Simulation summary

compound & space group & case & method & magnetization M [μB per atom] \\
\hline
ordered Al0.5In0.5Co3N & P4/mmm & lattice parameters set to ScCo6InN2 values & DFT (PBEsol) & 0.47 \\
RuCo & R-3m & lattice parameters set to RuIr values & DFT (PBEsol) & 0.72 \\
B2 PdMn & Pm-3m & +3% equibiaxial strain in (110), other strain components zero & DFT-LDA & 0.00 \\
MnGeS2 & C2/m & under biaxial strain of -1% in the (001) plane & hybrid DFT (HSE06) & 0.00 \\